DFT results

We ran PBEsol on O4 Si1 Sn1 (P-42_1m) and found that its elastic stiffness c13 is 159.8 GPa, its elastic stiffness c33 is 549.5 GPa, its elastic stiffness c44 is 125.4 GPa, its Poisson's ratio (Voigt–Reuss–Hill average) is 0.263, its longitudinal wave velocity of the polycrystalline aggregate is 8.255 km s⁻¹ and its transverse acoustic velocity v_T in polycrystalline form is 4.683 km s⁻¹.
We ran PW91 on nitratine (nitrate of soda) (6 GPa) and found that its calculated energy band gap is 3.11 eV.
We ran vdW-DF-C09 on TiO2-II (Pbcn) (+1% uniaxial strain along [001]) and found that its lowest optical phonon frequency at Γ (imaginary shown as negative) is 150.6 cm^-1.
When Mo2 Nb1 S8 Ti1 (P3m1) (ε_[1-100] = -1%, uniaxial) is calculated with PBE+D3(BJ), the mean ε_trans is 0.213 %.
We ran PBE+D3(BJ) on Al2B4N3P3 (Amm2) and found that its average electron effective mass is 0.50 m0.
When H1 Mo1 Ti1 (Cm) (-2.4% isotropic strain within the (100) plane) is calculated with MACE-MPA-0 (machine-learned potential), the strain-induced change in total energy is 13.13 meV atom⁻¹ and the average in-plane stress (σ_xx + σ_yy)/2 (tensile > 0) is -7.449 GPa.
We ran PBE on Fe8 Mo1 W3 (P3m1) (+1% isotropic strain within the (10-10) plane) (remark: doubtful) and found that its magnetic moment is 0.39 μ_B/atom.
When As6 Ca5 Ga2 (Pbam) (+2.4% isotropic strain within the (100) plane) is calculated with PBE0, the calculated minimum direct band gap is 1.458 eV.
We ran r2SCAN on S1 Se1 Sn1 (Cc) (ε_[010] = +0.8%, uniaxial) and found that its strain-induced change in total energy is 0.022 meV atom⁻¹ and its uniaxial normal stress (compression negative) is 0.076 GPa.
We ran PET-OMat-S (machine-learned potential) on a 2D slab of As2 Se1 Te2 (remark: without LO-TO splitting) and found that its highest optical phonon frequency at Γ is 220 cm^-1.
When CaFeO2 (P4/mmm) is calculated with PBEsol, the elastic stiffness c12 is 89.38 GPa, the elastic stiffness c13 is 57.94 GPa, the elastic stiffness c33 is 170.8 GPa, the elastic stiffness c44 is 60.50 GPa, the maximum local spin moment is 2.553 μB and the Poisson's ratio (Voigt–Reuss–Hill average) is 0.230.
When Ga1 In3 P4 (R3m) is calculated with PBEsol, the volume per atom is 24.1 Å³ per atom.